Simulation summary

| Crystal | Symmetry | Theory | Density of states within about 0.4 eV of the Fermi level [states/eV per atom] |
|---|---|---|---|
| monoclinic Mo₃TaSe₈ | Pm | r²SCAN | 0.308 |